Computed values

Formula & Case & Method & Remark & Result \\
\hline
amorphous-phase TiO$_2$ & reaction Ti-O + H2O → Ti-OH + H-O of one molecule with one Ti-O bond, single 1.88 Å bond picked for low TS energy, attacked Ti 5-fold coordinated by O, leaving O 3-fold coordinated by Ti with its other bonds at 101° and 127° to this one & PBE0-D3(BJ) on r2SCAN+rVV10 geometries & not checked against measurements; a learned potential made the glass; other bonds change too; the search is unsure in glasses with a metal & insertion energy of the intact molecule from the gas phase to a site beside the bond in the empty glass -0.90 eV \\
anatase TiO$_2$ co-doped with 1 Sc and 1 P on Ti sites per 8 formula units & lowest-energy arrangement identified, unstressed, Cm, a ≤ b in the ideal anatase setting & r2SCAN+rVV10 & not checked against measurements; includes local shifts around the defects & mean polar displacement Δ_Ti along a 0.000 Å; average polar displacement of Ti along b 0.029 Å; mean Ti polar displacement along the c axis 0.019 Å; point-charge polarization with formal ionic charges 13.3 μC/cm2 \\
Si on Hf's site near the interface of HfO2 on Si(001) & 4.1 Å deep in a-HfO$_2$ on the lower Si(001) face, interface 2, 7 O neighbours & HISS & one site in one model; shallow levels aren't counted & charge state stable for all Fermi levels in the Si band gap 0.00 e \\
bixbyite diindium trioxide & point defect Mg$_{\mathrm{In}}$, +1 charge state, on the C2 indium site & r²SCAN & - & shortest Mg–O distance around Mg (×2) 2.06 Å; Mg–O bond-stretching force constant (2 nearest O neighbours) 3.1 eV/Å²; interatomic distance r(Mg–O) to the 3rd through 4th closest O atoms 2.09 Å; k$_{stretch}$(Mg–O) for the 3rd–4th nearest O 2.8 eV/Å²; d(Mg–O) for the 5th–6th nearest O atoms 2.12 Å; bond-stretching force constant k between Mg and its 5th through 6th closest O atoms 1.4 eV/Å² \\
methylated amorphous SiO$_2$ as a model for SiOCH, with 2.8 Si–CH$_3$ nm⁻² and 1.4 OH nm⁻² & full inhibitor layer of FC6H4NH2 (bound by FC6H4NH2 → C6H5NF* + H*, opening a bond of the surface), 1.45 nm² surface unit cell, packing density 3.4 molecules/nm² & r2SCAN+rVV10 & one patch of a glass that a learned potential made; the slab may have a lower form; this layer may not form & mean N-Si bond length to the surface 1.72 Å; mean Bader charge of the largest adsorbed fragment of a molecule -0.80 e; dipole moment change per cell with respect to the uninhibited surface (positive end outward = positive) -0.82 e Å \\
bare NiAl (110) substrate & C atom (in CH3Cl2Si; bonded to 3 H and Si) of reacted SiMeCl3 (split into CH3Cl2Si (on Ni) and Cl (on Al and Ni)), surface coverage 1.08 nm⁻² & PBEsol ΔSCF on r2SCAN+rVV10 geometries & its lab check passed, but had no case like this; other products may be lower & C 1s core-level binding energy (CLBE, Fermi-level reference, aligned to one measured peak) 284.04 eV \\
isolated slab with 8 metal-atom layers built from bulk ferroelectric Pca21 Hf$_{0.5}$Zr$_{0.5}$O$_2$ in the (011) orientation & P ∥ c, alternating Hf/Zr planes, 1 H$_2$O(ads) per face and 1 H⁺ moved (P+ face → P− face) per 37 Å² & one-shot HSE06 on r2SCAN+rVV10 orbitals and geometries & not checked against measurements & surface energy γ (mean of both faces, relative to the crystal and free H2O at 0 K) 0.8 J/m²; energy with respect to the bulk monoclinic (P21/c) phase and isolated H$_2$O at 0 K 291.1 meV per cation; energy of the parent bulk crystal relative to the bulk monoclinic (P21/c) phase 66.1 meV per cation \\
gaseous InH2(OEt) & name: ethoxodihydridoindium & ωB97M-V//ωB97X-D3(BJ) & not checked against measurements & ionization energy without geometry relaxation 9.45 eV; adiabatic ionisation potential (AIP) 8.60 eV; EA_v 0.05 eV; EA_ad 0.70 eV; anion VDE 1.54 eV \\
vacant O site near the boundary between non-crystalline HfO$_2$ and non-crystalline InGaZnO$_4$ & 6.3 Å into the amorphous InGaZnO4 from interface 1, total charge +1, reaction: H in the O vacancy → the vacancy + H on a nearby anion & HISS + transition-state theory with a kT/h prefactor & one path at one site in one model; not checked against measurements & log10(k$_f$/s⁻¹) with zero-point energy correction at 125 °C -5.8; log10(k$_f$/s⁻¹) with zero-point energy correction at 400 °C 2.1; log10 of the backward rate constant in s⁻¹, including ZPE correction, at 125 °C -13.0; log10 of the backward rate constant in s⁻¹, including ZPE correction, at 400 °C -2.2 \\
bare Mo(110) & reaction SiH3(NiPr2) → SiH2(NiPr2)* + H* (SiH3(NiPr2) = (diisopropylamino)silane) at a full inhibitor layer of (dimethylamino)trimethylsilane (bound by SiMe3(NMe2) → SiC5H14N* + ½ H2; 2.0 per nm²), 1.54 nm² cell & rev-vdW-DF2//r2SCAN+rVV10 & not checked against measurements; other bonds change too; the inhibitors move aside, over an unknown barrier & energy of the adsorbed products relative to the separated reactants -2.65 eV \\
amorphous oxide of Ga and Zn in the atomic ratio 2:1 & Ga atom (bonded to 4 O at 1.79 to 1.88 Å), sample 2, generated by quenching, no defect introduced & LAK on r2SCAN geometries & such values missed their lab check; a learned potential made the glass & ⁷¹Ga quadrupole coupling constant (C_Q) 19.2 MHz \\
clean Cu(110) & reaction Hf(NMe2)4 → C8H23HfN4* + H* (by C-H scission; Hf(NMe2)4 = tetrakis(dimethylamido)hafnium) at a full inhibitor layer of butanethiol (bound by BuSH → C4H9S* + ½ H2; 5.6 per nm²), surface cell area 1.08 nm², p = 10 Pa & transition-state theory on rev-vdW-DF2//r2SCAN+rVV10 & not checked against measurements; a surface atom is drawn up, over an unknown barrier; from a constrained structure, not a true saddle; the final products' energy is unknown; the inhibitors move aside, over an unknown barrier; with estimated vibrations & log10 of the site-normalized net reaction rate in s⁻¹ at 150 °C, with competing channels neglected -43.6; log10 of the site-normalized net reaction rate in s⁻¹ at 250 °C, with competing channels neglected -36.3; log10 of the site-normalized net reaction rate in s⁻¹ at 350 °C, with competing channels neglected -31.3 \\
Ti on In's site near the interface of amorphous HfO2 on amorphous In3GaZn2O8 & 3.1 Å into the amorphous In3GaZn2O8 from interface 1 & r²SCAN & one site in one model; shallow levels aren't counted & most stable charge state over the full E$_F$ range of the a-In$_3$GaZn$_2$O$_8$ bandgap 1 e \\
rock salt Al0.75Sc0.25N with B on 4.17% of the cation sites & stress-free, one quasi-random Al34Sc12B2N48 cell & r2SCAN+rVV10 & - & N effective coordination number 5.0; average bond length of N 1.994 Å \\
bare a-InGaZnO$_4$ surface & surface In atom (bonded to 4 O, and to Cl of the adsorbate; 1.1 Å below the adsorbate-free surface's top heavy atom) beside intact adsorbed Si2Cl6, surface coverage 0.86 nm⁻² & PBEsol ΔSCF on r2SCAN+rVV10 geometries & its lab check passed, but had no case like this; one small patch, and a learned potential made the glass; its calibration, in a metal, may not carry over; at best metastable, as a reacted form is lower & E$_B$(In 3d5/2) (adsorbate-free surface E$_{vac}$ = 0, calibrated to one experimental line) 450.67 eV \\
otherwise hydrogen-terminated Ge(001) 2x1 surface whose outermost substrate layer is Si & reaction Cl* + H* → HCl(g) (recombinative desorption; both atoms leave one Si atom) with both atoms from the first of two neighbouring top atoms that aren't dimerised (SiH-Cl and SiH-H), 2.56 nm² surface cell & r2SCAN+rVV10 & - & zero-point energy correction to the activation energy -0.11 eV; ZPE contribution to the reaction energy, taken to the separated products -0.08 eV \\